amorphous InGaZnO4 (a-InGaZnO4), O atom (bonded to 4 In; 2.92 Å from the defect) at an O vacancy holding two H (charge 0; as two H on metals; the missing O was bonded to 3 In and 1 Zn; nearest metals In at 2.1 Å, In at 2.3 Å, Zn at 2.3 Å, In at 2.4 Å and Zn at 2.9 Å) by r2SCAN (remark: not checked against measurements; a learned potential made the glass; includes a lasting rearrangement of the glass; with the core hole its sign may differ) → initial-state O 1s binding-energy shift (relative to its element's mean in the defect-free film) -0.17 eV, initial-state O 1s binding-energy shift (relative to the same atom without the defect) 0.19 eV